First-principles data

[r2SCAN meta-GGA] aluminium (Al) [#225], compressed along the [111] axis, cell otherwise free to relax (remark: past the first instability in r2SCAN): true compressive stress (at 14% compressive strain) = 19.5 GPa, true compressive stress (at 15% compressive strain) = 19.3 GPa, true compressive stress (at 16% compressive strain) = 18.5 GPa
[r2SCAN meta-GGA] GaAs [F-43m], in compression along [111], other stresses relaxed (remark: past the first instability in r2SCAN): true compressive stress (at 20% compressive strain) = 25.0 GPa, true compressive stress (at 22% compressive strain) = 24.6 GPa, true compressive stress (at 24% compressive strain) = 21.5 GPa
[r2SCAN meta-GGA] Ge [Fd-3m], in compression along [110], other stresses relaxed: true compressive stress (at 0.8% compressive strain) = 1.10 GPa, true compressive stress (at 2% compressive strain) = 2.84 GPa, true compressive stress (at 4% compressive strain) = 6.04 GPa, true compressive stress (at 6% compressive strain) = 9.61 GPa, true compressive stress (at 8% compressive strain) = 13.3 GPa, true compressive stress (at 10% compressive strain) = 16.9 GPa